Crystal  System  Theory  Remark  Result
gaseous MoMeCl  name: chloro(methyl)molybdenum  CCSD(T)//ωB97X-D3(BJ)  not checked against measurements; spin-contaminated  vertical electron affinity EA_v 0.88 eV
gaseous AlF2Cl  name: chlorodifluoroaluminium  r2SCAN-D4//ωB97X-D3(BJ)  not checked against measurements  vertical electron affinity EA_v 0.23 eV; adiabatic electron affinity EA_ad 1.22 eV; VDE (anion) 2.42 eV
gaseous NiF(dmap)  name: (1-dimethylamino-2-propoxo)fluoronickel  B2GP-PLYP-D3(BJ)//ωB97X-D3(BJ)  not checked against measurements; the double hybrid and the other functionals disagree; spin-contaminated; an electronic state is unsure  vertical electron affinity EA_v -0.33 eV
gaseous MoCl2I  name: dichloroiodomolybdenum  r2SCAN-D4//ωB97X-D3(BJ)  not checked against measurements; probably a little low, as the bonds to iodine come out too short  vertical electron affinity EA_v 1.88 eV; VDE (anion) 2.94 eV
gaseous RuF2Cl  name: chlorodifluororuthenium  B2GP-PLYP-D3(BJ)//ωB97X-D3(BJ)  not checked against measurements; spin-contaminated  vertical electron affinity EA_v 2.68 eV
gaseous MoCp(NH2)  name: amido(cyclopentadienyl)molybdenum  CCSD(T)//ωB97X-D3(BJ)  not checked against measurements; spin-contaminated  vertical electron affinity EA_v 0.37 eV; adiabatic electron affinity EA_ad 0.54 eV; VDE (anion) 0.54 eV
gaseous WCl5(SH)  name: pentachloro(sulfanyl)tungsten  B2GP-PLYP-D3(BJ)//ωB97X-D3(BJ)  not checked against measurements; an electronic state is unsure  vertical electron affinity EA_v 3.47 eV
gaseous TiCl2(OEt)  name: dichloro(ethoxo)titanium  CCSD(T)//ωB97X-D3(BJ)  not checked against measurements  vertical electron affinity EA_v 0.83 eV; adiabatic electron affinity EA_ad 1.19 eV; VDE (anion) 1.68 eV